Simulation summary

r²SCAN gives the point defect W_Nb (next to 8 Mo and 6 Nb) in trigonal Nb-Mo compound Nb₄Mo₅ in No. 164 (1 in 16) a density of states within about 0.4 eV of the Fermi level of 0.528 states/eV per atom.
PBEsol gives the point defect Pt_Ni (11-fold site) in tetragonal manganese nickel phosphide (MnNi₅P) in No. 123 (1 in 20) a density of states within about 0.4 eV of the Fermi level of 0.618 states/eV per atom, a spin polarisation near the Fermi level of 36.99 %, a net spin moment of the cell of 16.84 μB and a largest spin moment on one atom of 3.355 μB.
rSCAN predicts that tetragonal Ti-Nb-Co-Al compound TiNbCo₄Al₂ in No. 123 has a density of states within about 0.4 eV of the Fermi level of 0.340 states/eV per atom, a spin polarisation near the Fermi level of 92.97 % and a largest spin moment on one atom of 0.981 μB.
mBEEF gives the neutral point defect V_Ag in tetragonal AgSn₂GeAs₄ in No. 121 (32-atom cell) a density of states within about 0.4 eV of the Fermi level of 0.295 states/eV per atom.
LDA gives the point defect Zn_In (next to 8 In, 2 La and 2 Y) in tetragonal La-Y-In compound LaYIn₆ in No. 123 (1 in 24) a density of states within about 0.4 eV of the Fermi level of 0.456 states/eV per atom.
N12 predicts that a neutral Au-on-Bi antisite in AuBi2Te in R-3m (28-atom cell) has a density of states within about 0.4 eV of the Fermi level of 0.525 states/eV per atom.
r²SCAN+D3(BJ) gives Zn substituting for Al (next to 4 Al, 2 Nb and 6 Ti) in Ti5NbAl6 in Immm (1 in 18) a density of states within about 0.4 eV of the Fermi level of 0.725 states/eV per atom.
PBEsol gives the neutral point defect V_Ti in hexagonal Ti-Ir-Ni-Al compound Ti₃Ir₂NiAl₃ in No. 189 (27-atom cell) a density of states within about 0.4 eV of the Fermi level of 0.597 states/eV per atom.
rVV10 gives the neutral point defect Nᵢ in rhombohedral titanium vanadium telluride (Ti₃VTe₈) in No. 166 (24-atom cell) a density of states within about 0.4 eV of the Fermi level of 0.570 states/eV per atom, a spin polarisation near the Fermi level of 22.53 %, a net spin moment of the cell of 2.078 μB and a largest spin moment on one atom of 1.453 μB.
HSE06 predicts that monoclinic Ca-Cu-Ga compound Ca₃Cu₇Ga₂ in No. 12 has a density of states within about 0.4 eV of the Fermi level of 0.377 states/eV per atom.
r²SCAN gives monoclinic hafnium palladium silicide (HfPdSi) in No. 11 a density of states within about 0.4 eV of the Fermi level of 0.282 states/eV per atom.
PBEsol gives hexagonal Ba-Ag-Al compound BaAg₂Al in No. 194 a density of states within about 0.4 eV of the Fermi level of 0.560 states/eV per atom.